r²SCAN gives an O atom (bonded to 1 In and 2 Ga; 2.44 Å from the defect) at an O vacancy (charge 0; the missing O was bonded to 3 Ga; nearest metals Ga at 1.5 Å, In at 2.2 Å, Ga at 2.8 Å, Ga at 2.9 Å and Ga at 3.4 Å) in amorphous In-Ga oxide (In:Ga = 1:2) (remark: such values missed their lab check; a learned potential made the glass) a C_Q (e²qQ/h) of ¹⁷O of -5.91 MHz and an asymmetry parameter η of the electric field gradient tensor of 0.36.
PBEsol ΔSCF on r²SCAN+rVV10 geometries predicts that an F atom (bonded to 3 In of the surface) of reacted MoF6 (split into F5MoO (with O from the slab, on In) and F (on In)) on hydroxylated bixbyite In2O3(111) surface with 3.4 bridging OH groups per nm² (θ = 0.56 nm⁻²) (remark: its lab check passed, but had no case like this; other products may be lower) has an EB(F 1s) (adsorbate-free surface E_vac = 0, calibrated to one experimental line) of 689.10 eV.
HSE06 on r²SCAN geometries predicts that an O atom (bonded to 1 In, 1 Ga and 1 Zn; 3.51 Å from the defect) at interstitial H (charge -1; as a hydroxyl; nearest metals Zn at 2.5 Å, In at 2.5 Å, Zn at 2.5 Å, In at 2.6 Å and Zn at 2.6 Å) in InGaZnO4 (amorphous, quench rate = 3 K/ps) (remark: such values missed their lab check; a learned potential made the glass; it may ionize in a larger cell; metals trap two of the electrons, and in HSE06 such forms are almost never as stable as charge +1; includes a lasting rearrangement of the glass) has a C_Q (e²qQ/h) of ¹⁷O of 5.69 MHz.
r²SCAN gives an N dangling bond (backed by two Si) near the interface of Si3N4 on the polar faces of Al0.25Ga0.75N (4.8 Å into the amorphous Si3N4 from interface 2, the N face, (000-1), of Al0.25Ga0.75N against Si3N4, total charge +1, reaction: N-H + H on an anion → bare N + H2) (remark: one path at one site in one model; the end was held apart, and is no minimum; a doubtful saddle; no saddle lies above both ends; more than one step, with one saddle converged; the path dips below its start; only H's modes are counted; not checked against measurements) a zero-point vibrational energy (ZPVE) correction to the forward barrier height, with H of -0.218 eV, a ZPE correction to the forward barrier (D) of -0.154 eV, a change in reverse barrier height due to zero-point energy, H case of 0.000 eV, a change in reverse barrier height due to zero-point energy, D case of 0.000 eV, a zero-point energy contribution to ΔE of reaction, with hydrogen of -0.218 eV and a ZPE correction to the reaction energy (D) of -0.154 eV.
HSE06-D3(BJ)//r²SCAN+rVV10 predicts that the reaction Hf(OCH3)* + F* + Si(CH3)3(OCH3)(g) → Hf(OCH3)2* + SiF(CH3)3(g) at the added Hf atom (originally bonded to 6 F) on HfF4(100) carrying one additional HfF4 formula unit (1.52 nm^2 surface supercell) (remark: not checked against measurements) has a reaction energy of the ligand uptake step of -0.47 eV.
PBEsol on HSE06 geometries predicts that Nb on the Hf site in monoclinic HfO2 (charge 0, spin 1/2, about C1 symmetry, nucleus: Hf with 7 O at 2.05 to 2.24 Å, 3.4 Å from the atom with the most spin) has a spin-up minus spin-down electron count in the atom's Voronoi cell of 0.011 electrons.
PBEsol on HSE06 geometries predicts that Cu on Si's site in 3C-SiC (F-43m) (3C polytype, charge +1, spin 1, about C3v symmetry, nucleus: Si with 4 C at 1.87 to 1.90 Å, 3.13 Å from the atom with the most spin, mean of 3 alike) has a spin-up minus spin-down electron count in the atom's Voronoi cell of 0.007 electrons.
r²SCAN+rVV10 predicts that Al,W co-doped antipolar orthorhombic Pbca HfO2 with 12.5% Al and 6.25% W on the cation sites (relaxed lattice parameters and positions (zero stress), one Hf26Al4W2O64 SQS, no configurational averaging) has an effective CN of O of 3.2 and a d_mean(O), bond length of 2.087 Å.
HSE06 ΔSCF on r²SCAN+rVV10 geometries predicts that a surface Cu atom (bonded to O, and to Cl of the adsorbate; 0.6 Å below the adsorbate-free surface's top heavy atom) beside reacted SiH2Cl2 (split into ClH2Si (on Cu and O) and Cl (on Cu)) on bare Cu2O(111) surface (θ = 0.81 nm⁻²) (remark: its lab check passed, but had no case like this; another termination may be more stable; the surface is metastable, as it has a lower form; includes a rearrangement of the slab; its calibration, in a metal, may not carry over; other products may be lower; less sure for a transition metal in a compound) has an EB(Cu 2p3/2) (adsorbate-free surface E_vac = 0, calibrated to one experimental line) of 937.85 eV.
harmonic transition-state theory on rev-vdW-DF2 predicts that CH3CH2I* → CH2CH2I* + H* on Rh(111) precovered with 3.0 CH2CHCH2/nm² (cell cross-section 1.01 nm^2) (remark: this method missed its lab check on clean surfaces' barriers; any barrier to entering the layer is left out) has a log10(sr) at 300 °C, with sr the reactive sticking coefficient without blocking by the layer of -3.9.
ωB97M-V/SMD//B3LYP-D4 gives the third transition state in the aqueous cleavage of the Ge-Ge bond of GeH2(OH)-GeH3 (a cluster model of germanium) by water (helped by NH3) (3 further explicit waters, etchant at 1 mol/L, associative path; at this point: H transfer) a q_IAO(central Ge) of 1.13 e and an IAO charge q(Ge) of the leaving atom of -0.09 e.
r²SCAN-D4/SMD//B3LYP-D4 with no outer waters gives the aqueous conversion of [Sn(HPO4)(OH)(H2O)]⁻ (distorted trigonal pyramidal, singlet, ligand bound by 1 phosphoryl O, protonated at phosphoryl O) to [Sn(H2PO4)(OH)2]⁻ (trigonal pyramidal, singlet, ligand bound by 1 phosphoryl O, protonated at phosphoryl O ×2) (balanced by liquid water; ligand, in any protonation state: phosphate) (remark: not checked against measurements) a Gibbs energy change under standard-state conditions at 25 °C of -7.4 kJ mol⁻¹.
LC-ωPBE-D3(BJ)/SMD//B3LYP-D4 predicts that the Si-Si bond oxidation of SiH3-SiH3 (silicon cluster model) by Br2 in aqueous solution (oxidation by a one-step mechanism, 1 mol dm⁻³ etchant, 3 explicit water molecules added) (remark: this method missed its lab check; the change with temperature is unreliable) has a log10 of the Eyring rate constant per bond (s⁻¹) at 80 °C and 1 M etchant of -3.4.
r²SCAN with half a core hole gives an O atom (neighbours Ga at 1.82 Å (which has 4 O), Zn at 1.94 Å (4 O), In at 2.08 Å (5 O)) in amorphous multicomponent oxide with In, Ga and Zn cations in a mole ratio of 2:3:1 (quenched structure 8, no defects, broadening of 1 eV, energy axis shifted so the ZnO peak matches experiment) (remark: such values missed their lab check; a learned potential made the glass) an oxygen K-edge XAS onset (0.25 Mb cross-section threshold) of 531.73 eV, a centre of gravity of the oxygen K-edge X-ray absorption spectrum over 528–548 eV of 539.09 eV, an E_peak (O K-edge XAS, peak 1 of 4) of 536.0 eV, an energy of the 2nd of 4 maxima in the oxygen K-edge X-ray absorption spectrum of 540.1 eV, an E_peak (O K-edge absorption, peak 3 of 4) of 542.6 eV and an O K-edge XANES peak energy (peak 4 of 4) of 544.7 eV.
r²SCAN predicts that a Be interstitial in cubic AsB (in the lowest-lying minimum on its diffusion path) (remark: not checked against measurements) has a V_rel (q = +2, EF = VBM) of 7.2 Å³ and a charge-state +2 relaxation volume, Fermi level pinned to the conduction band edge of 5.0 Å³.
PBEsol on HSE06 geometries predicts that Si on the B site adjacent to a N-site vacancy in h-BN (at the measured lattice, charge -1, spin 1/2, about C2 symmetry, nucleus: Si with 2 N at 1.85 to 1.86 Å and 2 B at 1.96 to 1.97 Å, part of the defect and with the most spin) has a spin-up minus spin-down electron count in the atom's Voronoi cell of 0.323 electrons.
LAK on r²SCAN geometries predicts that a Ga atom (bonded to 5 O; 3.70 Å from the defect) at an O vacancy holding one H (charge -1; as H on metal; the missing O was bonded to 3 Ga; nearest metals Ga at 1.7 Å, Ga at 1.7 Å, Ga at 1.7 Å, Ga at 3.5 Å and Ga at 3.7 Å) in amorphous multicomponent oxide with In, Ga and Zn cations in a mole ratio of 1:4:1 (remark: such values missed their lab check; a learned potential made the glass; metals trap two of the electrons, and in HSE06 such forms are almost never as stable as charge +1) has a ⁷¹Ga quadrupole coupling C_Q (eQV_zz/h) of -16.5 MHz.
ωB97M-V//ωB97X-D3(BJ) predicts that the gas-phase protolysis TaH3Cp2 + CH3CH2OH → TaH2(CH3CH2O)Cp2 + H2 (remark: this method missed its lab check on activation energies) has an enthalpy of the singlet transition state relative to the separated reactants at 298 K of 123.5 kJ mol⁻¹.
rev-vdW-DF2 on r²SCAN+rVV10 geometries gives the reaction Si-O + H2 → Si-H + H-O of one molecule with one Si-O bond in amorphous SiO2 (densified) (single typical site: bond length 1.61 Å, Si under attack with 4 O neighbors, departing O with 2 Si neighbors and a bond angle of 142°) (remark: the same calculation in r2SCAN+rVV10 missed its lab check on reaction energies; the glass is a bond-switching model) a net reaction energy E_rxn (reference: molecule in vacuum and empty glass matrix, negative values favorable) of 1.70 eV.
LAK on r²SCAN geometries predicts that an In atom (with a share of the trapped electrons; neighbours O at 2.14, 2.18 and 2.23 Å; nearest metal Ga at 2.65 Å; 2.83 Å from the defect) at interstitial H (charge -1; as a hydroxyl; nearest metals Zn at 2.6 Å, Zn at 2.6 Å, Zn at 2.6 Å, Ga at 2.7 Å and Zn at 2.7 Å) in amorphous In-Ga-Zn oxide (In:Ga:Zn = 1:3:6) (remark: such values missed their lab check, which had only other elements; a learned potential made the glass; metals trap two of the electrons, and in HSE06 such forms are almost never as stable as charge +1; includes a lasting rearrangement of the glass) has a ¹¹⁵In quadrupole coupling C_Q (eQV_zz/h) of 303 MHz and an asymmetry parameter η of the electric field gradient tensor of 0.81.
r²SCAN gives Si-substituted cubic BN (F-43m) ([Si] = 1.3×10²¹ cm⁻³, 1.56% of B sites) (periodically repeated neutral dopants, lattice constants fixed at the undoped r2SCAN values, no SOC) (remark: the same calculation in HSE06 missed its lab check) a Fermi level position above the VBM of 5.339 eV, an optical effective mass of electrons m*_opt of 0.420 m_e and an unscreened Drude plasma energy of 2.09 eV.
DD-PBE0 on HSE06 geometries predicts that Mo on the Al site in AlN (charge -1, spin 2, about C1 symmetry, nucleus: Al with 4 N at 1.86 to 1.91 Å, 3.13 Å from the atom with the most spin) (remark: the isotropic part lacks core polarization) has a ²⁷Al Fermi contact coupling A_iso of 5.85 MHz and a ²⁷Al dipolar hyperfine coupling b (A∥ = a_iso + 2b) of 0.45 MHz.
PBEsol on r²SCAN+rVV10 geometries predicts that an orthorhombic (Pca2_1) Hf0.5Zr0.5O2(001) ferroelectric capacitor with N-terminated TiN(111) electrodes at zero bias (8 cation layers thick, ordered alloy, rock-salt TiN strained to match the film, abrupt interfaces, single domain, polarization referenced to cubic fluorite, 1/2 extra O per outermost cation at the top interface, polarization pointing away from that interface) (remark: not checked against measurements; an electrode reconstructed) has a normal component of the electric field within the film (negative if directed against the polarisation) of 6.8 MV/cm.
LAK on r²SCAN geometries predicts that an O atom (bonded to 2 In and 2 Zn; 3.16 Å from the defect) at an O vacancy holding one H (charge -1; as H on metal; the missing O was bonded to 1 In and 3 Zn; nearest metals Zn at 1.5 Å, Zn at 1.9 Å, In at 2.2 Å, Zn at 2.7 Å and Zn at 2.9 Å) in non-crystalline In-Zn oxide of metal composition In:Zn = 1:3 (remark: such values missed their lab check; a learned potential made the glass; it may ionize in a larger cell; metals trap two of the electrons, and in HSE06 such forms are almost never as stable as charge +1; the sign means little, as η is near 1) has a C_Q (e²qQ/h) of ¹⁷O of -0.84 MHz.